Simulation summary

formula  space group  functional  bulk modulus [GPa]
Y8RhZn2  C2/m  r²SCAN  53
Bi2Mg4O9  P-3c1  r²SCAN  141